Calculated properties

Within ωB97M-V/SMD//B3LYP-D4 with no outer waters, the reaction of [Co(H₂O)₆]²⁺ with C₆H₄O₂²⁻ in water to give [Co(C₆H₄O₂)(H₂O)₄] and 2 H₂O (ligand, in any protonation state: catecholate) (remark: this method missed its lab check; the method's mean absolute error on like measurements is 8.1 log units) is found to have a log10 of the binding constant at 25 °C of 23.9 and a standard Gibbs energy of reaction at 25 °C of -136.6 kJ/mol. the complex formation equilibrium NH₃ + [Zn(NH₃)(H₂O)₅]²⁺ ⇌ [Zn(NH₃)₂(H₂O)₄]²⁺ + H₂O in aqueous medium was studied in LC-ωPBE-D3(BJ)/SMD//B3LYP-D4 with no outer waters (remark: the same calculation in ωB97M-V/SMD missed its lab check; the method's mean absolute error on like measurements is 8.8 log units), where its log10 of the binding constant at 25 °C equals 4.9.